Computed values

When the band of the antisymmetric Si-O stretch of O bonded to two Si (2 modes per cell) at the reacting site after the step O-H* + SiPh(OMe)3 → O-SiPh(OMe)2* + MeOH on (101)-oriented alpha-cristobalite SiO<sub>2</sub> with 4.9 Q3 Si-OH surface sites per nm² (in-plane cell area of 1.6 nm²) is calculated with rev-vdW-DF2 (remark: such values missed their lab check in r2SCAN+rVV10; the product may have lower forms), the intensity-weighted average harmonic wavenumber is 1119 1/cm.